First-principles data

r2SCAN+U predicts that KInCr2F6 in I422 has a formation energy of -2.59 eV atom⁻¹.
PBE gives ErRh₂In in Fm-3m a formation energy of -0.77 eV atom⁻¹.
r2SCAN+U predicts that YCr(BO₃)₂ in R-3 has a formation energy of -2.99 eV atom⁻¹.
r2SCAN predicts that NaTaWO₆ in I4/mmm has a formation energy of -2.62 eV atom⁻¹.
r2SCAN gives TaVMn in Imma a formation energy of -0.17 eV atom⁻¹.
r2SCAN gives Na4Mn4P3N in P4mm a formation energy of -0.60 eV atom⁻¹.
r2SCAN gives Sr₂InTaO₆ in C2/m a formation energy of -2.97 eV atom⁻¹.
PBE predicts that La2Pd2Cd in P4/mbm has a formation energy of -0.77 eV atom⁻¹.
r2SCAN+rVV10 gives TlLuO₂ in P-3m1 a formation energy of -2.66 eV atom⁻¹.
r2SCAN gives Cs2HgSn2 in P-42m a formation energy of -0.15 eV atom⁻¹.
PBE predicts that MnFeVTe₃ in R3m has a formation energy of -0.02 eV atom⁻¹.
r2SCAN+U gives Ti₄O₅ in I4/m a formation energy of -2.90 eV atom⁻¹.
r2SCAN gives MgP4 in C2/c a formation energy of -0.40 eV atom⁻¹.
r2SCAN gives Ru₂Ir₂B₃ in P6₃/mmc a formation energy of -0.26 eV atom⁻¹.
HSE06 predicts that CsTl₂LaF₆ in P-3m1 has a formation energy of -2.96 eV atom⁻¹.
r2SCAN gives MoBe in Cmcm a formation energy of -0.23 eV atom⁻¹.